| Formula | Symmetry | Theory | Remark | Highest optical phonon frequency at Γ [1/cm] |
|---|---|---|---|---|
| LiBiTi2O6 | Pmm2 | PBE | without LO-TO splitting | 790 |